Computed values

Formula, Space group, Functional, Thin-film extinction coefficient (k) at λ = 532 nm, "n (film, λ = 532 nm)"
ordered Ba0.875Sr0.125TiO3, I4mm, "r²SCAN with the gap of HSE06, with independent particles", 0.00, 2.30
MgTeO4, P2/c, "r²SCAN with the gap of HSE06, with independent particles", 0.00, 1.90
ordered In1.5Ga0.5O3, Ia-3, "r²SCAN with the gap of HSE06, with independent particles", 0.00, 2.05
SrTeO3, P21/c, "r²SCAN with the gap of HSE06, with independent particles", 0.00, 1.91
ferroelectric LiNbO3, -, "r²SCAN with the gap of HSE06, with independent particles", 0.00, 2.25
K2TeO3, P-3, "r²SCAN with the gap of HSE06, with independent particles", 0.00, 1.74
α-SrTa2O6, -, "r²SCAN with the gap of HSE06, with independent particles", 0.00, 2.11